Simulation summary

With PBE+D3(BJ), we obtain for a nanosheet of monoclinic In4SSeTe2 [Cm, #8] (2-layer-thick film) a cleavage energy of 0.33 J/m².